Calculated properties

rev-vdW-DF2 run on Al(CH3)2ClF(ads) on RuAl(110) with Al/Ru termination (remark: an adsorbate has partly split) finished: d(Al_ads–Ru_surf), shortest = 2.44 Å, shortest Al(adsorbate)–Al(surface) bond length = 2.85 Å, d(C_ads–Ru_surf), shortest = 2.27 Å, d(H_ads–Ru_surf), shortest = 1.87 Å, d(Cl_ads–Ru_surf), shortest = 2.53 Å, d(Cl_ads–Al_surf), shortest = 2.63 Å
HSE06 on r2SCAN geometries run on F-43m InSb host with sulfur incorporated at 3.12% of the antimony lattice positions (4.5×10²⁰ cm⁻³), periodic array of neutral dopants, at the undoped r2SCAN+rVV10 lattice, no spin-orbit coupling (remark: not checked against measurements) finished: no. of mobile electrons per dopant atom = 1, calculated host Eg without dopants = 0.317 eV
r2SCAN+rVV10 run on clean (110)-oriented NiAl surface, Cl atom (bonded to W, and to Al of the surface; Cl-W 2.47 Å, Cl-surface Al 2.34 Å; one of 2 alike) of intact adsorbed WCl6, coverage 1.08 per nm² (remark: partly dissociated, with a bond stretched by over 18%; may be in another magnetic state; at best metastable, as a reacted form is lower) finished: z − z(top heavy atom of the adsorbate-free surface) = 2.4 Å
r2SCAN+rVV10 run on Ge(110)–H (one H per surface Ge) after uptake of 0.7 O per nm², removal of one surface atom as GeO(g), 1.36 nm² cell (remark: not checked against measurements; an upper bound) finished: lowest removal energy found among the sites, with any ligands supplied by the surface = 3.53 eV
RPBE//rev-vdW-DF2 run on atomic H adsorbed on Al-terminated Al3Ti(110) precovered with 17.9 Ti per nm², 1.4 nm² cell (remark: the same calculation in rev-vdW-DF2 missed its lab check on clean surfaces; the surface itself rearranges; the program warned about an electronic state) finished: ΔE_form, H2(g) reference = -1.13 eV, coverage-induced change in adsorption energy from the clean surface (positive if weaker) = -1.14 eV
PBE0-D3(BJ) on r2SCAN+rVV10 geometries run on amorphous SrTiO3, reaction Sr-O + H2 → Sr-H + H-O of one molecule with one Sr-O bond, at one 2.59 Å bond picked as typical, with the attacked Sr bonded to 7 O, and the leaving O to 1 Ti and 3 Sr at angles of 89°, 97° and 110° to the bond (remark: barely checked against measurements; a learned potential made the glass; other bonds change too; probably about 0.2 eV too low, to judge by coupled cluster on molecules; the search is unsure in glasses with a metal; reducing the cations instead may be far more favourable; the attacked bond doesn't fully break) finished: ETS (vs. free gas + empty glass) = 1.26 eV, activation energy relative to the molecule's lowest-energy state next to the bond = 0.87 eV
r²SCAN run on polar orthorhombic (Pca21) ZrO2 with Ga on 3.12% of the cation sites and V on 3.12% of the cation sites, stress-free, one quasi-random Zr30GaVO64 cell (remark: not checked against measurements) finished: arithmetic mean of the Voigt and Reuss bulk moduli = 183 GPa, shear modulus (Voigt–Reuss–Hill average) = 91 GPa
binary-encounter-Bethe (BEB) theory on G0W0 levels//ωB97X-D3(BJ) run on gaseous GeClBr2, name: dibromochlorogermyl radical (remark: not checked against measurements) finished: electron kinetic energy at the ionisation cross-section peak (E_peak) = 61 eV
HSE06 on r2SCAN geometries run on a-InGaO (In:Ga = 1:5), O atom (bonded to 2 In and 2 Ga; 3.28 Å from the defect) at an O vacancy (charge +2; the missing O was bonded to 3 Ga; nearest metals Ga at 1.9 Å, Ga at 1.9 Å, Ga at 2.0 Å, Ga at 3.5 Å and Ga at 3.6 Å) (remark: such values missed their lab check; a learned potential made the glass) finished: nuclear quadrupole coupling constant C_Q of ¹⁷O = 1.27 MHz
DLPNO-CCSD(T)/CBS//B3LYP-D4 plus ωB97M-V/SMD solvation run on H3O⁺-promoted hydrolysis of the Si–F bond of Si(OH)3-F in aqueous acid, 4 further explicit waters, etchant at 1 mol/L, associative path (remark: this method missed its lab check; the change with temperature is unreliable; probably too high, as the hydronium must stay beside the bond) finished: log10 of the pseudo-first-order Eyring rate constant per bond in s⁻¹ at 80 °C and 1 mol/L etchant = -4.4, log10 of the pseudo-first-order Eyring rate constant per bond in s⁻¹ at 160 °C and 1 mol/L etchant = -3.2
harmonic transition-state theory on rev-vdW-DF2 run on elementary step cyclo[CH(SiI3)CHCHCHCH]* → cyclo[CH(SiI2)CHCHCHCH]* + I* on ZrSi2(021) with Si termination (lattice setting c < a < b) (remark: this method missed its lab check on barriers) finished: log10(k1/s⁻¹), forward step, T = 200 °C = 6.9, log10(k1/s⁻¹), forward step, T = 300 °C = 7.9, log10(k1/s⁻¹), forward step, T = 400 °C = 8.6, log10 of the reverse rate constant in s⁻¹ at 300 °C, per site at unit coverages = -2.0, base-10 logarithm of the reactive sticking coefficient at 300 °C = 0.0
GGA-PBEsol run on Si(110) with adsorbed H covering the rest of the surface, band of the antisymmetric deformation of GeH3 bonded to Ge (4 modes per cell) at the reacting site after the step Ge2H6(g) → GeH3* + GeH3* (at two bonded surface atoms (bare Ge and bare Ge)), 1.3 nm² cell (remark: the product may have lower forms) finished: intensity-weighted harmonic frequency ΣI_iω_i/ΣI_i = 831 1/cm
r²SCAN run on amorphous-phase Ga2O3, Ga atom (with a share of the trapped electrons; neighbours O at 1.85, 1.88 and 1.92 Å; nearest metal Ga at 2.42 Å; 2.95 Å from the defect) at interstitial H (charge -1; as a hydroxyl; nearest metals Ga at 2.4 Å, Ga at 2.5 Å, Ga at 2.8 Å, Ga at 3.0 Å and Ga at 3.0 Å) (remark: such values missed their lab check; a learned potential made the glass; metals trap two of the electrons; includes a lasting rearrangement of the glass; the sign means little, as η is near 1) finished: C_Q(⁷¹Ga) = -20.7 MHz, asymmetry parameter of the nuclear quadrupole interaction = 0.94
r2SCAN + T-matrix and Boltzmann transport run on bixbyite In2O3 (space group Ia-3), bismuth replacing indium (Bi_In), C2-symmetric In site, charge +2, no free-carrier scattering (remark: this method missed its lab check on dopants that give free carriers; the defect's scattering is probably a little low) finished: threshold defect concentration (10% decrease in lattice thermal conductivity κ_lat, 300 K) = 1.2e+20 cm⁻³
ωB97M-V//ωB97X-D3(BJ) run on entrance-channel complex of the gas-phase NbI5 + SiCl3 → NbI4 + SiCl3I abstraction, doublet (remark: not checked against measurements) finished: relative enthalpy at 298 K (vs. separated reactants) = -20.9 kJ mol⁻¹
GGA-PBEsol run on (2×2)-O/Ru(0001), 0.25 ML in hcp hollow sites, band of the bend of CH bonded to two C and Ru (the 5th highest in wavenumber of 5 such; one mode per cell) at the reacting site after the step RuCp2 → C10H9Ru* + H* (RuCp2 dissociates at a C-H bond of a ring), 1.0 nm² cell (remark: not checked against measurements; the product may have lower forms) finished: out-of-plane IR intensity per cell = 1.5 km/mol
DD-PBE0 on HSE06 geometries run on alpha-quartz SiO2 (space group P3_221), carbon-zirconium pair (C_Si–Zr_Si), charge -1, spin 1/2, about C1 symmetry, nucleus: O with 1 C at 1.31 Å and 1 Zr at 2.00 Å, 1.31 Å from the atom with the most spin (remark: a lower, rearranged state exists) finished: isotropic hyperfine parameter a for ¹⁷O = -71.7 MHz, A_dip(¹⁷O) (A∥ = A_iso + 2A_dip) = -17.0 MHz, eQV_zz/h at the ¹⁷O nucleus = -7.97 MHz, net spin within the atom's Voronoi cell = 0.093 electrons
r2SCAN-D4/SMD//B3LYP-D4 with no outer waters run on aqueous conversion of [Pb(C2H7O7P2)(H2O)4]⁺ (distorted pentagonal pyramidal, singlet, ligand bound by 2 phosphoryl O, protonated at alcohol O and phosphoryl O ×3) to [Pb(C2H7O7P2)(H2O)]⁺ (trigonal pyramidal, singlet, ligand bound by 2 phosphoryl O, protonated at alcohol O and phosphoryl O ×3), balanced by liquid water; ligand, in any protonation state: 1-hydroxyethane-1,1-diphosphonate (remark: not checked against measurements) finished: change in standard Gibbs free energy at 25 °C = -6.9 kJ mol⁻¹
r²SCAN run on hafnon (HfSiO4), boron-yttrium pair (B_Si–Y_Hf), charge 0, Cs symmetry, local vibrational mode: the highest of 3 finished: fractional contribution of the defect's boron atom to the kinetic energy of the mode = 0.62, proportion of the vibrational mode's kinetic energy carried by an O neighbour 1.38 Å away from the B of the defect (greater share of 2 such neighbours) = 0.16, fraction of the mode's kinetic energy on an O atom 1.38 Å from the defect's B (smaller fraction of 2 such atoms) = 0.15, inclination to the c axis of the motion of the boron atom in the defect = 90 deg
PBEsol on HSE06 geometries run on ordered Hf0.5Zr0.5O2 (space group Pc), fluorine-tantalum pair (F_O–Ta_Hf), polar orthorhombic phase, Hf and Zr in alternate (001) planes, charge -1, spin 1/2, on the O site with 2 Hf and 2 Zr at a mean 2.19 Å, about C1 symmetry, nucleus: Zr with 7 O at 2.04 to 2.31 Å, 3.17 Å from the atom with the most spin (remark: hardly checked against measurements for such a metal; this charge is never the stable one; the isotropic part is numerically unsure by about 3 MHz; the isotropic part lacks core polarization) finished: ⁹¹Zr isotropic hyperfine coupling constant = 14.6 MHz
rev-vdW-DF2 run on the reaction NiCl2* → NiCl* + Cl* on Ni(111) (remark: this method missed its lab check) finished: activation energy (Ea) relative to the adsorbed reactant state = 0.32 eV, apparent activation energy relative to the gas-phase reactant = -2.86 eV
binary-encounter-Bethe (BEB) theory on G0W0 levels//ωB97X-D3(BJ) run on gaseous Si(NMe2)4, name: tetrakis(dimethylamino)silane (remark: not checked against measurements) finished: electron kinetic energy at the ionisation cross-section peak (E_peak) = 72 eV
r²SCAN run on a-GaZnO (Ga:Zn = 5:1), Ga atom (bonded to 4 O; to 5 O without the defect; 1.82 Å from the defect) at an O vacancy (charge +2; the missing O was bonded to 3 Ga; nearest metals Ga at 1.8 Å, Ga at 2.4 Å, Ga at 2.6 Å, Ga at 2.9 Å and Ga at 3.3 Å) (remark: such values missed their lab check; a learned potential made the glass; includes a lasting rearrangement of the glass; the sign means little, as η is near 1) finished: C_Q(⁷¹Ga) = 10.7 MHz, asymmetry parameter of the nuclear quadrupole interaction = 0.92
HSE run on interstitial O near the interface of SiO2 on the polar faces of GaN, 3.0 Å into the GaN from interface 1, the Ga face, (0001), of GaN against SiO2, bonded to 4 Ga at charge +2, bonded to 3 Ga + 1 N at charge 0 (remark: one site in one model; includes a wider rearrangement of the stack; the defect moves or rebonds away from this site; this method missed its lab check) finished: (+1/0) charge transition level above the VBM of amorphous SiO2 = 3.36 eV, thermodynamic transition level (+1/0), energy below the conduction band minimum of amorphous SiO2 = 4.12 eV